Simulation summary

crystal	symmetry	case	method	result
double perovskite La2MgMnO6	-	-	r2SCAN	magnetization M 0.00 μB per atom
Ca3SiO5	P63mc	-	r2SCAN, Reuss's bound at 300 K	bulk modulus in the Reuss approximation at room temperature from the r2SCAN meta-GGA 97.2 GPa
chalcopyrite-type zinc germanium phosphide	-	-	DD-RSH-CAM with spin-orbit coupling	calculated difference between the lowest direct and fundamental band gaps (E_dir − E_g) in DD-RSH-CAM 0.12 eV
Na13Cd3	No. 38	(011) facet	r2SCAN+rVV10	surface formation energy 0.28 J/m2
In4AsP3	No. 38	-	r2SCAN's bands fitted to HSE06's (with spin-orbit coupling)	HSE06 band gap of the underlying bands, including spin–orbit coupling 1.06 eV
Cs3BiO3	P213	-	the Bethe-Salpeter equation (on r2SCAN's bands)	BSE binding energy of the lowest singlet exciton 1.233 eV; exciton singlet–triplet splitting 571.1 meV; energy spacing from the lowest singlet exciton (S_1) to the first nondark one 6 meV; energy of the first bright exciton relative to the lowest singlet exciton 6 meV
Na2Mg2(SO4)3	No. 15	-	r2SCAN	magnetization M 0.00 μB per atom
CuGa2AsS2	No. 119	-	r2SCAN	cell volume per atom 20.0 A^3/atom